{"compound": "hexagonal intermetallic Cu5In3", "space_group": "P-6m2", "method": "DFT (PBE)", "average volume per atom [A^3/atom]": 16.7}
{"compound": "rhombohedral CGeOPb", "space_group": "R3m", "method": "SevenNet-0 (machine-learned potential)", "C11 [GPa]": 45.15, "C12 [GPa]": 211.2, "C13 [GPa]": 62.47, "C33 [GPa]": 69.71, "C44 [GPa]": 19.98}